{"compound": "trigonal Ta2GeSeTe", "space_group": "P3m1, No. 156", "method": "LDA (VWN)", "density of states within about 0.2 eV of the Fermi level [states/eV per atom]": 0.325}
{"compound": "trigonal Co5Ru4Ni", "space_group": "P3m1, No. 156", "method": "PBEsol", "remark": "doubtful", "net moment [μB/atom]": 0.64}
{"compound": "V3B4", "space_group": "Immm", "system": "-1.5% uniaxial strain along [001]", "method": "r2SCAN", "longest distance from B to its first shell of neighbours [Å]": 1.751, "mean transverse strain [%]": 0.269}
{"compound": "tetragonal CoGaAl", "space_group": "P42/mmc, No. 131", "method": "BEEF-vdW", "volume [Å³/atom]": 15.1}
{"compound": "AgBiSiSe4", "space_group": "I-4", "method": "PET-OMAD-S (machine-learned potential)", "energy of formation [eV/atom]": -0.25}
{"compound": "rhombohedral Ba2MgB2O6", "space_group": "R-3m, No. 166", "method": "SOGGA", "energy of formation [eV/atom]": -2.82}
{"compound": "trigonal BaCdIrZn6", "space_group": "P3m1, No. 156", "method": "BEEF-vdW", "computed band gap [eV]": 0.00}
{"compound": "triclinic C14H4Se12", "space_group": "P-1, No. 2", "system": "in the C14H4S12 lattice", "method": "r2SCAN+D3(BJ)", "mean distance to the nearest neighbour [Å]": 1.484, "mean distance from the Se site to its 2 nearest neighbours [Å]": 1.884}
{"compound": "monoclinic Cu2Pb2PBi3", "space_group": "C2, No. 5", "method": "PET-MAD-S 1.6 (machine-learned potential)", "shear modulus (Hill average) [GPa]": 10.03, "Young's modulus (Hill average) [GPa]": 28.08, "Poisson's ratio (Hill average)": 0.399, "longitudinal speed of sound in a polycrystal [km/s]": 2.676, "transverse speed of sound in a polycrystal [km/s]": 1.096, "elastic Debye temperature [K]": 119.1}
{"compound": "tetragonal InGaAlP3", "space_group": "I4mm, No. 107", "system": "in the InGaAlAs3 lattice", "method": "r2SCAN", "mean distance to the nearest neighbour [Å]": 2.495, "mean distance from the P site to its 5 nearest neighbours [Å]": 2.652}
{"compound": "trigonal Ga2Al4P3As3", "space_group": "P3m1, No. 156", "method": "GAM", "volume [Å³/atom]": 22.3}
{"compound": "A15 Nb3Sb", "system": "uniaxially strained by +2% along [001]", "method": "WC", "density of states within about 0.2 eV of the Fermi level [states/eV per atom]": 0.589}
{"compound": "monoclinic TaWO5", "space_group": "C2/c, No. 15", "method": "HSE06", "remark": "doubtful: it includes the strain energy of another functional's geometry", "energy of formation [eV/atom]": -2.31}
{"compound": "orthorhombic Nb3B4", "space_group": "Immm, No. 71", "system": "under uniaxial strain of +3.6% in the [100] direction, other dimensions fixed", "method": "optPBE-vdW", "density of states within about 0.2 eV of the Fermi level [states/eV per atom]": 0.307}
{"compound": "trigonal Nb3CrC2N2", "space_group": "P3m1, No. 156", "system": "AFM stacking of FM (10-10) layers", "method": "r2SCAN", "computed band gap [eV]": 0.00}
{"compound": "monoclinic AuInGeSe2S2", "space_group": "C2, No. 5", "system": "uniaxially strained by +1.6% along [100]", "method": "LDA", "mean electron mass [m_e]": 0.12}